First-principles data

Crystal & Symmetry & Case & Theory & Unit-cell parameter a [Å] & Lattice parameter b [Å] & c-axis lattice parameter [Å] & Average distance from the dopant site to its 5 nearest neighbors [Å] & Atomic volume change ΔΩ/Ω_0 [%] \\
\hline
triclinic Co₇Al₁₂ & P1̄ & gallium substituting for aluminum (site 4 of 6), 1 of 24 replaced & DFT (r2SCAN) & 4.671 & 6.291 & 8.641 & 2.457 & 0.013 \\